Task: estimate the HISS result for V_O near the a-HfO2/a-SiO2 interface, model 2 (1.2 Å into the amorphous SiO2 from interface 1, total charge 0, reaction: Si-Si + HF → Si-F + H-Si) (remark: one path at one site in one model; an end point may not be fully relaxed; may include a change elsewhere in the stack; the reactants have a lower arrangement; not checked against measurements).
Answer: ΔEIS vs. neutral site + HF(g) -0.23 eV

Task: estimate the GGA-PBEsol result for Cl diffusion along the coincidence interface of Rh(111) with Ti-terminated TiN(111) (matched at 16:13 surface cells, rotated by 13.9°, TiN strained by -0.4% and -0.4%) (remark: the same calculation in r2SCAN missed its lab check; an idealized interface).
Answer: E(substitutional Cl) − E(most stable Cl state there) 0.05 eV, relative stability of the Cl_Rh–V_Rh pair (energy above the most stable Cl state there) 0.00 eV and energy penalty for Cl as an interstitial or interstitialcy relative to its most stable state there 1.57 eV

Q: What does r²SCAN-D4/SMD//B3LYP-D4 give for the reaction in water in which H2O2, acting with HF, oxidizes the Si–Ge bond of SiH(GeH3)(OH)-GeH3 (a molecular model of SiGe) (stepwise oxidation mechanism, with 3 additional explicit waters, etchant as a preformed complex at 1 M) (remark: this method missed its lab check; the change with temperature is unreliable; ωB97M-V's barriers for Ge and SiGe are far above those from measured etch rates)?
A: The base-10 logarithm of the per-bond Eyring rate in s⁻¹ at 80 °C and a pre-associated etchant concentration of 1 mol L⁻¹ is 2.7.

Task: estimate the PBE0-D3(BJ)//ωB97X-D3(BJ) result for the gas-phase dissociative ionization e⁻ + SbH2(OtBu) → SbH(OtBu)⁺ + H + 2 e⁻ (remark: not checked against measurements).
Answer: reaction threshold energy from thermochemistry at 0 K 10.04 eV